DFT results

At the r2SCAN on r2SCAN+rVV10 geometries level, a surface Cu atom (bonded to 9 Cu, and to Co of the adsorbate; level with the adsorbate-free surface's top heavy atom) beside intact adsorbed CoCp(CO)2 on clean Cu(111) (coverage 1.14 per nm²) shows a ground-state Bader charge of Cu of -0.01 e and a final-state partial charge on Cu from Bader analysis, including the charge of the core hole of 0.50 e.